Computed values

clean W(110), surface W atom (bonded to 10 W, and to Si of the adsorbate; 0.1 Å above the adsorbate-free surface's top heavy atom) beside reacted SiH2I2 (split into SiH2 (on W) and 2 × I (on W)), adsorbed at a surface density of 0.88 × 10¹⁴ per cm² by PBEsol ΔSCF on r²SCAN+rVV10 geometries (remark: its lab check passed, but had no case like this; other products may be lower) => W 4f7/2 core-level binding energy (CLBE, Fermi-level reference, aligned to one measured peak) 31.17 eV, binding energy offset of the tungsten 4f7/2 photoemission peak from the substrate's own peak -0.22 eV